We ran r2SCAN meta-GGA on CoSi2 [Fm-3m] (fluorite-type structure, in tension along [110], other stresses relaxed) and found that its d(Co–Si) of the most stretched bond at tensile strain ε = 12.5% is 2.440 angstrom.